Computed values

At the vdW-DF3-opt1 level, Na2AlH5 (P4/mmm) shows an enthalpy of formation of -0.2 eV atom⁻¹.

According to r2SCAN+D3(BJ), SbI3Br2Cl6 (P-1) (under an applied pressure of 3 GPa) (remark: without LO-TO splitting) has a highest Γ-point phonon frequency of 376 1/cm.

At the MACE-MPA-0 (machine-learned potential) level, Zr3HfGe2N2 (P3m1) shows an elastic tensor component C44 of 98.19 GPa, a polycrystalline Poisson's ratio ν (Hill average) of 0.311, a longitudinal acoustic velocity (polycrystalline average) of 5.575 km s⁻¹, a transverse wave speed cT in a polycrystalline solid of 2.922 km s⁻¹ and an elastic Debye temperature θD of 388.0 K.

According to DFT (LDA), CaAl2Se4 (I422) has a mean atomic volume of 23 A^3/atom.